Computed values

With SevenNet-0 (machine-learned potential), we obtain for Zn2CdMgO4 in I-42m, No. 121 a compression modulus of 117 GPa.
With PET-OMat-S+D3(BJ) (machine-learned potential), we obtain for InSc2Y3N6 in P3m1, No. 156 a compression modulus of 172 GPa.
With SevenNet-0 (machine-learned potential), we obtain for CdMgSi2As4 in I-4, No. 82 a compression modulus of 59 GPa.
With MACE-MPA-0 (machine-learned potential), we obtain for ordered Mg0.5Hg0.5O in C2, No. 5 a compression modulus of 96 GPa.